{"formula": "amorphous HfAl2O5", "case": "one H2 molecule, at one cell's lowest site, centred 1.88 Å from the nearest atom of the undisturbed glass, closest contact H to O 2.10 Å, at rest", "xc": "r²SCAN+rVV10", "remark": "a learned potential made the glass; for the intact gas, which may also react with the glass", "harmonic wavenumber ν̃ of the highest-frequency guest mode in a rigid glass matrix [cm^-1]": 4250, "2nd highest harmonic eigenfrequency of the guest with the glass immobilised [cm^-1]": 910, "3rd largest harmonic wavenumber of the guest species with the host immobilized [cm^-1]": 770, "4th highest harmonic eigenfrequency of the guest with the glass immobilised [cm^-1]": 570, "5th highest harmonic eigenfrequency of the guest with the glass immobilised [cm^-1]": 440, "6th highest harmonic eigenfrequency of the guest with the glass immobilised [cm^-1]": 360}
{"formula": "amorphous Na2Si2O5 network", "case": "one Ar atom, guest stationary in the most stable position of one cell, its centre 2.63 Å from the nearest atom of the empty glass, nearest guest–host pair Ar–Na at 2.80 Å", "xc": "r²SCAN+rVV10", "remark": "a learned potential made the glass", "harmonic wavenumber ν̃ of the highest-frequency guest mode in a rigid glass matrix [cm^-1]": 170, "2nd highest harmonic eigenfrequency of the guest with the glass immobilised [cm^-1]": 100, "3rd largest harmonic wavenumber of the guest species with the host immobilized [cm^-1]": 80}
{"formula": "amorphous GeS2 network", "case": "one CO2 molecule, transition state at a single cell's bottleneck: centre to nearest atom of the empty glass 2.52 Å, shortest guest–glass separation O···S 2.88 Å", "xc": "r²SCAN+rVV10", "remark": "a learned potential made the glass; the barrier is only a lower bound for its path", "harmonic wavenumber ν̃ of the highest-frequency guest mode in a rigid glass matrix [cm^-1]": 2400, "2nd highest harmonic eigenfrequency of the guest with the glass immobilised [cm^-1]": 1350, "3rd largest harmonic wavenumber of the guest species with the host immobilized [cm^-1]": 620, "4th highest harmonic eigenfrequency of the guest with the glass immobilised [cm^-1]": 580, "5th highest harmonic eigenfrequency of the guest with the glass immobilised [cm^-1]": 210, "6th highest harmonic eigenfrequency of the guest with the glass immobilised [cm^-1]": 150}
{"formula": "amorphous LaAlO3", "case": "one Ar atom, at one cell's bottleneck, in a ring of 5 Al and 5 O atoms, centred 1.63 Å from the nearest atom of the undisturbed glass, closest contact Ar to O 2.51 Å, at the transition state", "xc": "r²SCAN+rVV10", "remark": "a learned potential made the glass; bonds of the glass change; one of the path's saddles is unconfirmed, so the barrier may be too low", "harmonic wavenumber ν̃ of the highest-frequency guest mode in a rigid glass matrix [cm^-1]": 300, "2nd highest harmonic eigenfrequency of the guest with the glass immobilised [cm^-1]": 280}
{"formula": "amorphous La2Si2O7 network", "case": "one H2O molecule, guest stationary in the most stable position of one cell, its centre 2 Å from the nearest atom of the empty glass, nearest guest–host pair H–O at 1.51 Å", "xc": "r²SCAN+rVV10", "remark": "a learned potential made the glass; bonds of the glass change; for the intact gas, which may also react with the glass", "7th highest harmonic eigenfrequency of the guest with the glass immobilised [cm^-1]": 350, "8th highest harmonic eigenfrequency of the guest with the glass immobilised [cm^-1]": 230, "9th highest harmonic eigenfrequency of the guest with the glass immobilised [cm^-1]": 160}
{"formula": "amorphous TiSi2O6", "case": "one CO2 molecule, at one cell's lowest site, centred 2.98 Å from the nearest atom of the undisturbed glass, closest contact O to Ti 2.88 Å, at rest", "xc": "r²SCAN+rVV10", "remark": "a learned potential made the glass; for the intact gas, which may also react with the glass", "7th highest harmonic eigenfrequency of the guest with the glass immobilised [cm^-1]": 90, "8th highest harmonic eigenfrequency of the guest with the glass immobilised [cm^-1]": 70, "9th highest harmonic eigenfrequency of the guest with the glass immobilised [cm^-1]": 50}
{"formula": "amorphous As2Se3 network", "case": "one HF molecule, transition state at a single cell's bottleneck: centre to nearest atom of the empty glass 2.54 Å, shortest guest–glass separation H···Se 2.44 Å", "xc": "r²SCAN+rVV10", "remark": "a learned potential made the glass", "harmonic wavenumber ν̃ of the highest-frequency guest mode in a rigid glass matrix [cm^-1]": 3680, "2nd highest harmonic eigenfrequency of the guest with the glass immobilised [cm^-1]": 400, "3rd largest harmonic wavenumber of the guest species with the host immobilized [cm^-1]": 190, "4th highest harmonic eigenfrequency of the guest with the glass immobilised [cm^-1]": 130, "5th highest harmonic eigenfrequency of the guest with the glass immobilised [cm^-1]": 80}
{"formula": "amorphous Sc2O3 network", "case": "one H2 molecule, guest stationary in the most stable position of one cell, its centre 2.25 Å from the nearest atom of the empty glass, nearest guest–host pair H–O at 2.06 Å", "xc": "r²SCAN+rVV10", "remark": "a learned potential made the glass; for the intact gas, which may also react with the glass", "harmonic wavenumber ν̃ of the highest-frequency guest mode in a rigid glass matrix [cm^-1]": 4110, "2nd highest harmonic eigenfrequency of the guest with the glass immobilised [cm^-1]": 950, "3rd largest harmonic wavenumber of the guest species with the host immobilized [cm^-1]": 670, "4th highest harmonic eigenfrequency of the guest with the glass immobilised [cm^-1]": 610, "5th highest harmonic eigenfrequency of the guest with the glass immobilised [cm^-1]": 430, "6th highest harmonic eigenfrequency of the guest with the glass immobilised [cm^-1]": 150}